1. ordered Si0.5Sn0.5 (No. 156): MACE-MPA-0 (machine-learned potential) volume 27.3 Å³/atom
2. MgHg5S3Se3 (No. 156): SevenNet-0 (machine-learned potential) volume 28.3 Å³/atom
3. ordered NbSe1.5Te0.5 (No. 164), P-3m1 order with 20% unlike pairs: PBE+D3(BJ) volume 21.5 Å³/atom
4. BaPbTiSnO6 (F-43m), -2.4% uniaxial strain along [001]: PET-OMAD-S (machine-learned potential) volume 12.9 Å³/atom